Simulation summary

Within HSE06 hybrid DFT, substitutional Ca on the La site adjacent to substitutional N on the O site in rhombohedral LAO (R-3c) (most stable geometry for each charge state) (remark: rough, as the host's stress is far from linear; the supercell may bias an open shell's anisotropy; depends on the cell's size; it may have changed its form; not checked against measurements) is found to have a transition level above the valence band top at +1% strain under uniaxial stress along [100] in the most favourable orientation (+3/+2) of 1.217 eV.